We ran r2SCAN+rVV10 on trirutile-type Bi2MgO6 and found that its highest Bi-209 NQR transition frequency is 19.7 MHz.